Computed values

## CuBS2 (space group P21)
DFT-r2SCAN results
average distance d<sub>avg</sub> from Cu to the 5 nearest atoms: 2.357 Å